CoSi (P213), H trapped at a vacancy of Co
functional: r2SCAN+rVV10 on rescaled r2SCAN geometries
remark: not checked against measurements
log10 of the vacancy concentration per host atom required to trap 50% of the H at 100 °C: -4.3
log10 of the vacancy concentration per host atom required to trap 50% of the H at 400 °C: -2.8
log10 of the vacancy concentration per host atom required to trap 50% of the H at 800 °C: -2.1